First-principles data

## Cs2Ru3Rh3As5 (Imm2)
r2SCAN+rVV10 results
density: 7.39 g/cm³
energy above competing phases: 89 meV/atom
cohesive energy: 4.69 eV/atom
states at Fermi level: 0.46 per eV per atom

## CoNbO4 (C2/m)
r2SCAN+rVV10 results
magnetic moment: 0.00 μB/atom

## HfSi2 (Cmmm), (010) surface
r²SCAN results
surface energy: 1.57 J/m2

## K2ZnO2 (Ibam)
the study of doping limits (r2SCAN, against HSE06's band edges) results
p-type doping limit above the valence-band top: 0.07 eV
n-type doping limit below the conduction-band bottom: 0.58 eV